tetragonal Ga₄RhLaSi₂ in P4/mmm by PET-MAD-S 1.6 (machine-learned potential) → formation energy -0.58 eV per atom